Al1 Cs2 Lu1 O4 [I-4, #82] / r2SCAN / V/N 19.8 Å³/atom
Cl5 F2 K1 Mo2 [C2, #5] / r2SCAN / site magnetic moment (max.) 1.53 μ_B / magnetization 0.00 T
CrSi2 (chromium disilicide) [Fddd, #70] / r2SCAN / theoretical energy gap 0.12 eV; vs lab value: CrSi2 (C40, P6222): band gap = 0.35 eV (thermal gap, resistivity and Hall effect)
KNb3O8 (potassium triniobate) [Cmcm, #63], compare: mixture / LDA against the same mixture / LDA decomposition energy (compound minus competing-phase mixture) 28 meV/atom
ordered Cs0.5Li0.5ZnBr3 [I4/mcm, #140] / r2SCAN+rVV10 / magnetic moment per atom 0.00 μB per atom
Cs1 Cu1 Mo1 Se4 [I-4, #82] / r2SCAN / theoretical density 4.82 g/cc / decomposition energy (negative if stable) -16 meV/atom / energy of cohesion 3.67 eV per atom
CrO2 [C2/m], metal: Li, role: cathode, start: crystal / r2SCAN+U / specific capacity for lithium down to 1.5 V 319 mAh/g / volume expansion on discharge to 1.5 V vs. Li metal 19 %
Ag3 F10 Li2 Ni2 [I4/mmm, #139] / r2SCAN+U / E_form -2.00 eV per atom
Co1 Cs1 Mn1 O4 [R3, #146] / r2SCAN+U / magnetic moment per atom 0.00 μB per atom
Rb2LiCuCl6 [Fm-3m] / r2SCAN / theoretical density 3.14 g/cc / decomposition energy (negative if stable) 27 meV/atom / energy of cohesion 3.02 eV per atom
ordered Cs0.75Rb0.25Si [Cc, #9], nonmagnetic calculation / r2SCAN / V/N 38.8 Å³/atom
Bi2Cl [Pnma] / HSEsol / theoretical Eg (direct) 0.51 eV / theoretical Eg^SOC 0.00 eV / theoretical density 7.42 g/cc / decomposition energy (negative if stable) 54 meV/atom
MnSb2O6 [P42/mnm] / r2SCAN+rVV10 / theoretical density 6.27 g/cc / decomposition energy (negative if stable) 13 meV/atom / energy of cohesion 4.65 eV per atom / total density of states (TDOS) at EF 0.13 per eV per atom
Bi2 Cs3 La1 [Ibam, #72] / r2SCAN / theoretical energy gap 0.91 eV
elpasolite Rb2KScF6 / r2SCAN / electronic contribution to the dielectric constant from r2SCAN 2.05
Ag1 Cd2 S4 Tl1 [P-42c, #112] / r2SCAN+rVV10 / E_form -0.48 eV per atom